- NiSi₂(111)/Si(111) interface (type B) with interstitial H, at a coverage of 1.95 × 10¹⁴ atoms cm⁻²: HSE06 (remark: another sort of site lies lower; an idealized interface; the same calculation in r2SCAN failed its lab check) energy relative to the main interface site (as an interstitial, in the interior of Si) 1.38 eV, energy relative to the main interface site (as an interstitial, in the interface) 0.00 eV, energy relative to the main interface site (as an interstitial, in the interior of NiSi2) 1.44 eV
- NiAl on a SiGe(110) substrate: r2SCAN interface energy 1.06 J/m²
- Fd-3m SrPd2(110) on F-43m ScPtSb(110): r2SCAN+rVV10 with HSE06 band edges (remark: this method failed a lab check: a barrier's change between two metals on one substrate) electron barrier 0.93 eV, hole barrier -0.15 eV
- In₀.₃₁₂₅Al₀.₆₈₇₅As₀.₃₇₅P₀.₆₂₅/AlAs, strained to GaAs (001): HSE06 + spin-orbit coupling electron barrier from the first layer into the second 0.000 eV, hole barrier from the first layer into the second -0.055 eV, theoretical first layer's gap 2.026 eV, theoretical second layer's gap 1.971 eV
- NiSb on a 3C-SiC(100) substrate: r2SCAN interface energy 1.74 J/m²
- vertical GeS/PtSe₂ heterostructure of monolayers: r2SCAN+rVV10 binding energy 17.63 meV/Å², spacing 3.259 Å, interface dipole -0.086 eV
- Ag(001) deposited on TiAl-terminated Ti₃AlC(001): r2SCAN+rVV10 work of separation 2.34 J/m², work of adhesion (at most twice the metal's surface energy) 2.34 J/m², contact angle 36 degrees, spacing 2.19 Å
- BeZr on amorphous HfO2: r2SCAN (remark: a learned potential made the glass) work function of the parted electrode 3.523 eV, unrelaxed work of separation 3.601 J/m²